Crystal & Symmetry & Case & Method & Remark & Isolated-step energy per unit length (extrapolated from terrace widths of 4.6 to 13.9 Å) [meV/Å] \\
\hline
tantalum (Ta) & Im-3m & surface step with line direction [001] on the (110) plane, single-layer height, without reconstruction & RPBE on rescaled PBEsol geometries & the same calculation in r2SCAN+rVV10 missed its lab check & 114.2 \\